Calculated properties

RPBE + harmonic transition-state theory on rescaled r²SCAN geometries and vibrations gives interstitial C diffusion in CoSi (cobalt monosilicide) (P2<sub>1</sub>3) (remark: not checked against measurements; most of the impurity would be trapped at vacancies, so a measured diffusivity would be lower) a log₁₀ D (D in m²/s) at 100 °C of -13.4, a log₁₀ D (D in m²/s) at 400 °C of -10.5, a log₁₀ D (D in m²/s) at 800 °C of -9.1, an effective activation energy of diffusivity, −k<sub>B</sub> d(ln D)/d(1/T), at 400 °C of 0.49 eV and a log10 of the diffusion pre-exponential factor D<sub>0</sub> (m²/s) at 400 °C of -6.8. PBEsol + harmonic transition-state theory on rescaled r²SCAN geometries and vibrations predicts that interstitial H diffusion in AuAl<sub>2</sub> (gold dialuminide) (Fm-3m) (no tunneling) (remark: not checked against measurements; rough, as the barrier is comparable to kT) has a log₁₀ D (D in m²/s) at 100 °C of -8.0, a log₁₀ D (D in m²/s) at 400 °C of -7.8, a log₁₀ D (D in m²/s) at 800 °C of -7.8, an effective activation energy of diffusivity, −k<sub>B</sub> d(ln D)/d(1/T), at 400 °C of 0.02 eV and a log10 of the diffusion pre-exponential factor D<sub>0</sub> (m²/s) at 400 °C of -7.6.